Within rev-vdW-DF2, MoO2(acac)* → MoO2* + acac* on Mo(321) (acac: acetylacetonate) (remark: this method puts whole depositions too far uphill) is found to have a reaction energy for separately adsorbed reactants and products of -0.82 eV.
the reaction Ru(C2H5)* + O* → Ru(C2H4)* + OH* on Ru(10-15) was studied in optB88-vdW//rev-vdW-DF2 (remark: this method puts whole depositions too far uphill), where its reaction energy for separately adsorbed reactants and products equals -0.01 eV.